orthorhombic AlB$_{7}$P$_{8}$ (Pmm2) (at p = 2 GPa) was studied in rev-vdW-DF2, where its volume equals 15.9 Å³/atom.

tetragonal Ti$_{2}$HfCN$_{2}$ (I4/mmm) (under uniaxial strain of -4.5% in the [001] direction, other dimensions fixed) was studied in DFT (r2SCAN), where its mean NN distance equals 2.027 Å, its minimum distance from Ti to its nearest neighbors equals 1.985 Å and its longest Ti bond length in the first coordination shell equals 2.209 Å.

Within DFT (PBEsol), Pb2HfNbO6 (I4mm, no. 107) is found to have a DOS within ~0.2 eV of E$_{F}$ of 0.399 states/eV per atom.

orthorhombic ThCoZn$_{4}$ (Cmcm) was studied in PET-OMat-S (machine-learned potential), where its lowest ω$_{opt}$(Γ) (< 0 if imaginary) equals 37.76 cm^-1.

monoclinic ordered TiTa$_{0.5}$Nb$_{0.5}$Si$_{4}$ (Cm) was studied in revPBE, where its DOS within ~0.4 eV of E$_{F}$ equals 0.400 states/eV per atom.

Within DFT (PBE), Ni3Bi4 (C2/m) (+3% biaxial strain in the (001) plane) (remark: doubtful) is found to have a longest Bi bond length in the first coordination shell of 2.907 Å.

Within DFT (PBEsol), monoclinic ordered PbS$_{0.25}$Se$_{0.25}$Te$_{0.5}$ (P2/m) (remark: doubtful: it includes the strain energy of another functional's geometry) is found to have a formation energy of -0.42 eV atom⁻¹.

rhombohedral ordered Mg$_{0.5}$Cd$_{0.5}$SnO$_{3}$ (R3) ((0001) in-plane biaxial strain of +2%) was studied in DFT (PBE), where its lattice constant a equals 5.564 Å, its length of lattice vector c equals 14.41 Å, its volumetric mass density equals 6.060 g/cm³, its mean NN distance equals 2.115 Å, its minimum distance from O to its nearest neighbors equals 2.092 Å and its longest O bond length in the first coordination shell equals 2.254 Å.